Simulation summary

PtBe$_{8}$Ge$_{7}$As$_{16}$ (105) surface (No. 82) | DFT-r2SCAN | E$_{surf}$ 0.95 J/m^2
SnGe2O6 (C2/c), neutral O vacancy, O-rich | DFT-HSE06 | E$_{form}$ 3.17 eV
HgAl$_{2}$O$_{4}$ (No. 227) | DFT-HSE06 | calculated smallest valence-to-conduction band separation at the same k-point 2.92 eV | calculated band-gap energy (incl. SOC) 2.84 eV
Ta$_{2}$Be$_{3}$ (130) surface (No. 63) | DFT-r2SCAN | work function φ 4.45 eV
zirconium tungstate (No. 12) | optB86b-vdW | theoretical density 6.01 g/cm³ | formation energy with respect to competing phases 58 meV per atom; vs experiment: ZrW2O8 (P213): density 5.072 g/cm³
CaLaPd$_{4}$Si$_{4}$ (112) surface (No. 123) | DFT-r2SCAN | E$_{surf}$ 1.19 J/m^2
Nb$_{3}$P (No. 86) | DFT-r2SCAN | weighted surface energy of the Wulff shape 2.25 J/m^2 | percentage area of the main crystallographic form in the equilibrium habit 33 % | equilibrium morphology flatness 1 | Wulff shape elongation 1.09 | sphericity Ψ of the equilibrium particle shape 0.96 | ΔE$_{f}$ (5 nm particle) -0.438 eV per atom
SrCa$_{15}$Al$_{24}$O$_{52}$ (No. 160) | DFT-r2SCAN | theoretical density 2.63 g/cm³ | formation energy with respect to competing phases 40 meV per atom | cohesive energy 6.18 eV per atom